At the LAK on r2SCAN geometries level, an O atom (neighbours Ga at 1.87 Å (which has 4 O), Zn at 1.97 Å (4 O), Zn at 2.04 Å (4 O), Zn at 2.16 Å (3 O); 2.62 Å from the defect) at an O vacancy holding two H (charge 0; as two H on metals; the missing O was bonded to 3 In and 1 Zn; nearest metals In at 1.8 Å, Zn at 2.0 Å, In at 2.2 Å, In at 2.6 Å and Ga at 3.5 Å) in amorphous InGaZnO4 (remark: such values missed their lab check; a learned potential made the glass; includes a lasting rearrangement of the glass) shows a quadrupole coupling C_Q of ¹⁷O of -2.98 MHz and a field-gradient asymmetry η of 0.81.